rev-vdW-DF2 run on bilayer of boron phosphide on WSSe (Se-W-S from the bottom) midway between AbA Ba and AbA Cb stacking, stacking order: bottom → top, anions: uppercase, in-plane lattices: strained to match (remark: not checked against measurements; sensitive to the choice of valence shells) finished: energy relative to AbA Ba stacking = -4.83 meV per unit cell, interlayer spacing between the facing atomic planes = 3.419 Å